Simulation summary

crystal  symmetry  case  theory  remark  nearest-neighbor Sn–Si distance [Å]  interatomic distance r_Sn–Si (2nd nearest Si) [Å]  Sn–Si distance (3rd to 4th nearest Si atoms) [Å]
4H-silicon carbide  P63mc  tin-on-carbon substitution (Sn_C), 4H host, spin-1/2 defect on the hexagonal carbon lattice site, net charge +1  PBEsol  rough, as its electronic state depends on the k-points  2.30  2.31  2.31